DFT results

r²SCAN run on monoclinic ordered Hf0.25Zr0.25Ti0.5O2 (Cm, #8), Vac_Ti^0 center (site 1 of 2), 36-atom cell, from the pure elements finished: formation energy = 16.79 eV